* tetragonal AuI (001)/hexagonal AlN (10-10) heterostructure: r2SCAN+rVV10 with HSE06 band edges valence-band offset (AuI minus AlN) 1.40 eV, conduction-band offset (AuI minus AlN) -2.14 eV
* a-La0.6Hf0.4O1.7/GaN heterojunction: r2SCAN with hybrid band edges (remark: a learned potential made the glass; this method failed a lab check: barrier for electrons) conduction-band offset (La0.6Hf0.4O1.7 minus GaN) 1.773 eV